Calculated properties

1. rhombohedral ordered Mg0.4Cd0.6Se0.6Te0.4 (11-20) (R3m, rhombohedral), 6.6 Å slab: HSE06 surface energy 0.33 J/m²
2. orthorhombic WTi3 (001) (Cmcm, orthorhombic), 4.4 Å slab: r2SCAN surface energy 2.06 J/m²